- Tl7HgRu8O28 (space group R-3m), neutral O vacancy: r²SCAN change in net magnetic moment per vacancy 0.04 Bohr magnetons
- In3AgTe2Se3 (space group P1), v_Ag^{0} center: r2SCAN+rVV10 change in net magnetic moment per vacancy 0.00 Bohr magnetons
- Cd2AgTlS4 (space group P222_1), v_Ag^{0} center: r2SCAN+rVV10 change in net magnetic moment per vacancy 0.00 Bohr magnetons
- Al4Sc6N3 (space group Cmcm), v_Al^{0} center: r²SCAN change in net magnetic moment per vacancy 0.00 Bohr magnetons
- johannsenite (MnCaSi2O6), v_Si^{0} center: r2SCAN+U change in net magnetic moment per vacancy 2 Bohr magnetons
- ZrTiC (space group F-43m), neutral C vacancy: r²SCAN change in net magnetic moment per vacancy 0.00 Bohr magnetons
- AlGaFeSe4 (space group P3m1), v_Ga^{0} center: r²SCAN change in net magnetic moment per vacancy 0.43 Bohr magnetons
- CaTl2Te2 (space group P-3m1), v_Ca^{0} center: r2SCAN+rVV10 change in net magnetic moment per vacancy 0.00 Bohr magnetons
- BaSr3Ga2Nb2O12 (space group P4/nmm), neutral O vacancy: r²SCAN change in net magnetic moment per vacancy 0.00 Bohr magnetons
- CaSn3Te4 (space group I-43m), neutral Ca vacancy: r²SCAN change in net magnetic moment per vacancy 0.00 Bohr magnetons
- Rh2MgCa2 (space group Immm), v_Ca^{0} center: r²SCAN change in net magnetic moment per vacancy 0.00 Bohr magnetons
- Pd2NiTa (space group I4/mmm), v_Ni^{0} center: r²SCAN change in net magnetic moment per vacancy 0.00 Bohr magnetons